First-principles data

monolayer MoSSe (S side down) on Td-MoTe2
functional: r²SCAN+rVV10
unrelaxed work of separation: 0.276 J/m²
spacing: 3.39 Å
work function of the contact: 4.64 eV
change of vacuum level on adding the sheet: -0.541 eV

Bi(0001)–MgO(110) interface
functional: r²SCAN+rVV10
remark: this method failed a lab check: a work of adhesion's change between two substrates
work of separation: 0.560 J/m²
work of adhesion (at most twice the metal's surface energy): 0.556 J/m²
contact angle: 38.1 degrees
observed: Bi on MgO: work of adhesion 0.052 J/m² (single crystal, (111) face, 873 K, liquid metal, from contact angle)

rhombohedral GeSb<sub>2</sub>Te<sub>4</sub>(0001) deposited on cubic Si(110), coincidence cell 3
functional: r²SCAN+rVV10
work of separation: 0.931 J/m²
shortest distance across: 2.59 Å
interface dipole: -0.0938 eV

PbFCl-type NdSF(001) deposited on anosovite-type Ta<sub>3</sub>N<sub>5</sub>(001)
functional: r²SCAN+rVV10
work of separation: 0.785 J/m²
shortest distance across: 2.48 Å
interface dipole: 0.384 eV